{"formula": "gadolinium aluminum oxide Gd3AlO6", "sg": "Cmc21", "case": "U: 5, valence: 3", "xc": "r2SCAN+U, with Gd³⁺ and U = 5 eV", "position of the highest filled 4f level by r2SCAN+U [eV]": -4.7, "position of the lowest empty 4f level by r2SCAN+U [eV]": 6.9}
{"formula": "monoclinic Gd2SiO5", "case": "U: 5, valence: 3", "xc": "r2SCAN+U, with Gd³⁺ and U = 5 eV", "position of the highest filled 4f level by r2SCAN+U [eV]": -4.7, "position of the lowest empty 4f level by r2SCAN+U [eV]": 7.0}
{"formula": "Eu2AsI", "sg": "R-3m", "case": "U: 5, valence: 2", "xc": "r2SCAN+U, with Eu²⁺ and U = 5 eV", "position of the highest filled 4f level by r2SCAN+U [eV]": -1.0, "position of the lowest empty 4f level by r2SCAN+U [eV]": 9.5}